DFT results

crystal & space group & case & theory & remark & principal ²⁷Al hyperfine value (smallest in size) [MHz] & principal ²⁷Al hyperfine value (middle in size) [MHz] & principal ²⁷Al hyperfine value (largest in size) [MHz] \\
\hline
AlN & - & nitrogen-germanium pair (N_i–Ge_Al), charge +1, spin 1/2, about Cs symmetry, nucleus: Al with 4 N at 1.84 to 1.88 Å, 2.54 Å from the atom with the most spin, mean of 2 alike & HSE & the isotropic part lacks core polarization & 46.7 & 47.2 & 72.2 \\
θ-Al2O3 & #12 & hydrogen-nitrogen pair (H_i–N_O), charge -1, spin 1/2, on the O site with 3 Al at a mean 1.83 Å, about Cs symmetry, nucleus: Al with 6 O at 1.82 to 2.01 Å, 4.1 Å from the atom with the most spin, mean of 2 alike & HSE & this charge is never the stable one; the isotropic part lacks core polarization & 38.5 & 38.5 & 42.4 \\